| formula | symmetry | case | functional | remark | result |
|---|---|---|---|---|---|
| CuIn | R-3m, No. 166 | - | LDA+SOC | - | near-Fermi-level density of states (DOS, window half-width ≈ 0.2 eV) 0.357 states/eV per atom |
| Au2In3Sb | R3m, No. 160 | under biaxial strain of +2% in the (0001) plane, other dimensions fixed | DFT-PBE | - | near-Fermi-level density of states (DOS, window half-width ≈ 0.2 eV) 0.383 states/eV per atom; mean biaxial stress (tension positive) 2.308 GPa |
| VSnS2Se2 | P3m1, No. 156 | biaxial ε∥ = +0.75%, (0001) plane | DFT (LDA) | - | near-Fermi-level density of states (DOS, window half-width ≈ 0.2 eV) 0.308 states/eV per atom; spin polarization around the Fermi energy 74.79 %; largest on-site spin moment 1.149 μ_B |
| HfTiNbVN4 | P2/m, No. 10 | - | DFT-PBEsol | - | near-Fermi-level density of states (DOS, window half-width ≈ 0.2 eV) 0.469 states/eV per atom; spin polarization around the Fermi energy 1.89 %; largest on-site spin moment 0.552 μ_B |
| Ru4IrNi3 | Fmm2 | -2% biaxial strain in the (010) plane | DFT-PBEsol | - | near-Fermi-level density of states (DOS, window half-width ≈ 0.2 eV) 1.330 states/eV per atom; E(ε) − E(0) 18.72 meV per atom; mean biaxial stress (tension positive) -11.94 GPa |
| PdCuNiSn | F-43m, No. 216 | under 2.5 GPa pressure | SCAN | - | near-Fermi-level density of states (DOS, window half-width ≈ 0.2 eV) 0.472 states/eV per atom; average vF 7.446 10⁵ m/s |
| HfTiNb2C2N2 | P3m1, No. 156 | [11-20] axis strained by +2%, remaining dimensions unchanged | DFT (LDA) | - | near-Fermi-level density of states (DOS, window half-width ≈ 0.2 eV) 0.225 states/eV per atom; E(ε) − E(0) 7.063 meV per atom; axial stress under uniaxial loading (tensile positive) 10.87 GPa |
| Hg3SSeTe | Imm2 | on the lattice of Pb3SSeTe | DFT-PBE | doubtful | near-Fermi-level density of states (DOS, window half-width ≈ 0.2 eV) 0.244 states/eV per atom |